Simulation summary

amorphous In-Ga-Zn oxide (In:Ga:Zn = 1:3:2), O atom (bonded to 1 In, 2 Ga and 1 Zn; 2.41 Å from the defect) at an O vacancy holding two H (charge 0; as two H on metals; the missing O was bonded to 2 In and 1 Ga; nearest metals In at 1.8 Å, Ga at 1.8 Å, In at 2.3 Å, Ga at 3.1 Å and Ga at 3.2 Å) / LAK on r2SCAN geometries (remark: such values missed their lab check; a learned potential made the glass; the sign means little, as η is near 1) / ¹⁷O quadrupole coupling C_Q (eQV_zz/h) -3.83 MHz